formula, case, method, remark, result
"SiH2I2* → SiH2I* + I* on F-precovered, Si-terminated Mo3Si(110) (14.8 F/nm²)", simulation cell of 1.35 nm² in the surface plane, harmonic transition-state theory on RPBE//rev-vdW-DF2, "the layer has a lower arrangement that the search missed; the surface itself rearranges; counts from the reactant's rearranged layer; the top may be too high, as its layer is in a higher form than the reactant's; may include a further rebuilding of the surface; only an estimate, as no saddle converged", "log10 of the reactive sticking coefficient at 300 °C, neglecting site blocking by the layer -41.2"
the reaction SiHCl3* → SiCl3* + H* on Co/Si-terminated CoSi(100) precovered with 8.5 Cl per nm², 1.17 nm² cell, harmonic transition-state theory on RPBE//rev-vdW-DF2, "the layer rearranges into a higher form than its reference, and a lower one may exist; any barrier to entering the layer is left out; may be too fast, as any rise to the separated fragments isn't counted", "log10 of the reactive sticking coefficient at 300 °C, neglecting site blocking by the layer -37.3"
"SiH2I2(ads) → SiH2I(ads) + I(ads) on Si-terminated NbSi2(10-12), CH3-precovered at 7.8 nm⁻²", simulation cell of 1.53 nm² in the surface plane, harmonic transition-state theory on RPBE//rev-vdW-DF2, "the saddle has no imaginary mode on a rigid slab; the surface itself rearranges; the layer rearranges into a higher form than its reference, and a lower one may exist; may include a further rebuilding of the surface; any barrier to entering the layer is left out; an earlier saddle may be higher", "log10 of the reactive sticking coefficient at 300 °C, neglecting site blocking by the layer -26.2"
reaction Rh(EtCp)(cod)* → Rh(cyclo[C(CHCH3)CHCHCHCH])(cod)* + H* on Rh(211) precovered with 11.2 H per nm², "1.78 nm² cell, cod: 1,5-cyclooctadiene", harmonic transition-state theory on optB88-vdW//rev-vdW-DF2, "the same calculation in rev-vdW-DF2 missed its lab check on clean surfaces' barriers; may be too fast, as any rise to the separated fragments isn't counted", "log10 of the reactive sticking coefficient at 300 °C, neglecting site blocking by the layer 0.0"
elementary step HCOOH* → CHOH* + O* on the Ir(111) surface precovered by 2.5 Me-amd nm⁻², "1.61 nm² cell, Me-amd: N,N'-dimethylacetamidinate", harmonic transition-state theory on r2SCAN+rVV10//rev-vdW-DF2, the same calculation in rev-vdW-DF2 missed its lab check on clean surfaces' barriers; any barrier to entering the layer is left out, "log10 of the reactive sticking coefficient at 300 °C, neglecting site blocking by the layer -4.0"
surface reaction CH3CH2OH* → CH3CHOH* + H* on the (110) face of molybdenum with 1.1 preadsorbed C6H5CH3 per nm², simulation cell of 1.75 nm² in the surface plane, harmonic transition-state theory on optB88-vdW//rev-vdW-DF2, the same calculation in rev-vdW-DF2 missed its lab check on clean surfaces' barriers; any barrier to entering the layer is left out, "log10 of the reactive sticking coefficient at 300 °C, neglecting site blocking by the layer -2.1"
the reaction SiH2I2* → SiH2I* + I* on Si-terminated tetragonal WSi2(112) precovered with 5.6 I per nm², 1.24 nm² cell, harmonic transition-state theory on r2SCAN+rVV10//rev-vdW-DF2, "the same calculation in rev-vdW-DF2 missed its lab check on clean surfaces' barriers; the layer has a lower arrangement that the search missed; the surface itself rearranges; the layer rearranges into a higher form than its reference, and a lower one may exist; may include a further rebuilding of the surface", "log10 of the reactive sticking coefficient at 300 °C, neglecting site blocking by the layer -15.2"
dissociation of adsorbed HCOOH into adsorbed CHOH and O on CO-precovered Ru(10-15) (8.9 CO per nm²), simulation cell of 1.35 nm² in the surface plane, harmonic transition-state theory on r2SCAN+rVV10//rev-vdW-DF2, "the same calculation in rev-vdW-DF2 missed its lab check on clean surfaces' barriers; the barrier may be too high, as the path starts above the reactants' lowest state; the layer rearranges into a higher form than its reference, and a lower one may exist; the search may have missed a lower arrangement of the layer", "log10 of the reactive sticking coefficient at 300 °C, neglecting site blocking by the layer -5.0"
reaction PtCl2(CO)2* → PtCl2(CO)* + CO* on Si-terminated PtSi(011) (axes b < a < c) precovered with 17.7 Pt per nm², simulation cell of 1.58 nm² in the surface plane, harmonic transition-state theory on RPBE//rev-vdW-DF2, "the surface itself rearranges; may be too fast, as any rise to the separated fragments isn't counted", log10 of the probability of reaction per surface impingement from the gas at 300 °C 0.0
the reaction SiH4* → SiH3* + H* on Si-terminated CoSi2(111) precovered with 9.9 Cl per nm², 1.12 nm² cell, harmonic transition-state theory on r2SCAN+rVV10//rev-vdW-DF2, "the same calculation in rev-vdW-DF2 missed its lab check on clean surfaces' barriers; the layer has a lower arrangement that the search missed; the surface itself rearranges; the layer rearranges into a higher form than its reference, and a lower one may exist; may include a further rebuilding of the surface", "log10 of the reactive sticking coefficient at 300 °C, neglecting site blocking by the layer -18.9"
Si2H6* → 2 SiH3* on Si-terminated TaSi2(10-12) with 6.5 nm⁻² of preadsorbed I, simulation cell of 1.53 nm² in the surface plane, harmonic transition-state theory on rev-vdW-DF2, "this method missed its lab check on clean surfaces' barriers; the surface itself rearranges; the layer rearranges into a higher form than its reference, and a lower one may exist; the search may have missed a lower arrangement of the layer; any barrier to entering the layer is left out; no saddle, and the path may rise further", "log10 of the reactive sticking coefficient at 300 °C, neglecting site blocking by the layer -17.1"
decomposition of adsorbed SiH2Cl2 to adsorbed SiH2Cl and adsorbed Cl on silicon-terminated C54 TiSi2(111) with 5.9 preadsorbed iodine atoms per square nanometer, simulation cell of 1.36 nm² in the surface plane, harmonic transition-state theory on optB88-vdW//rev-vdW-DF2, the same calculation in rev-vdW-DF2 missed its lab check on clean surfaces' barriers; the layer has a lower arrangement that the search missed; the surface itself rearranges; counts from the reactant's rearranged layer; the saddle is mainly another motion than the bond's breaking, "log10 of the reactive sticking coefficient at 300 °C, neglecting site blocking by the layer -12.8"
reaction Ru(Me-amd)2(CO)2* → Ru(CH3NC(CH3)NCH2)(Me-amd)(CO)2* + H* on Al-terminated RuAl(100) precovered with 2.5 CH3 per nm², "1.61 nm² cell, Me-amd: N,N'-dimethylacetamidinate", harmonic transition-state theory on optB88-vdW//rev-vdW-DF2, "the same calculation in rev-vdW-DF2 missed its lab check on clean surfaces' barriers; the barrier may be far too high, as the path may not begin at the reactant's lowest pose; any barrier to entering the layer is left out; may be too fast, as any rise to the separated fragments isn't counted", "log10 of the reactive sticking coefficient at 300 °C, neglecting site blocking by the layer 0.0"
the reaction SiH3N(CH3)2* → N(CH3)2* + SiH3* on Ru/Si-terminated CsCl-type RuSi(110) precovered with 2.1 tmm per nm², "0.97 nm² cell, tmm: trimethylenemethane", harmonic transition-state theory on rev-vdW-DF2, "this method missed its lab check on clean surfaces' barriers; the layer rearranges into a higher form than its reference, and a lower one may exist; only an estimate, as no saddle converged; may be too fast, as any rise to the separated fragments isn't counted", "log10 of the reactive sticking coefficient at 300 °C, neglecting site blocking by the layer -4.4"
reaction Ni(CH2CHCH2)(Cp)* → Ni(cyclo[CCHCHCHCH])(CH2CHCH2)* + H* on Si-terminated NiSi2(111) precovered with 5.2 CH2CHCH2 per nm², simulation cell of 1.15 nm² in the surface plane, harmonic transition-state theory on RPBE//rev-vdW-DF2, "the layer has a lower arrangement that the search missed; the saddle has no imaginary mode on a rigid slab; the surface itself rearranges; counts from the reactant's rearranged layer; the search may have missed a lower arrangement of the layer; a lower path may have been missed; may be too fast, as any rise to the separated fragments isn't counted", "log10 of the reactive sticking coefficient at 300 °C, neglecting site blocking by the layer -34.0"
reaction Cu(P(CH3)3)(acac)* → Cu(CH3C(O)CHC(CH2)O)(P(CH3)3)* + H* on Al-terminated θ-CuAl2(001) precovered with 1.6 acac per nm², "1.83 nm² cell, acac: acetylacetonate", harmonic transition-state theory on RPBE//rev-vdW-DF2, "the surface itself rearranges; any barrier to entering the layer is left out; may be too fast, as any rise to the separated fragments isn't counted", "log10 of the reactive sticking coefficient at 300 °C, neglecting site blocking by the layer -13.1"
surface step H2* → 2 H* over Al-terminated Al3Ta(110) carrying 8.6 Cl per nm², simulation cell of 1.4 nm² in the surface plane, harmonic transition-state theory on RPBE//rev-vdW-DF2, the layer has a lower arrangement that the search missed; the surface itself rearranges; may include a further rebuilding of the surface; the saddle is mainly another motion than the bond's breaking, "log10 of the reactive sticking coefficient at 300 °C, neglecting site blocking by the layer -10.0"